Computed values

Ti2HfPb3O9 (Cm) by LAK (remark: doubtful: it includes the strain energy of another functional's geometry) → formation energy -2.7 eV per atom
TiZrSn2O6 (Fm-3m) by PBEsol → formation energy -2.4 eV per atom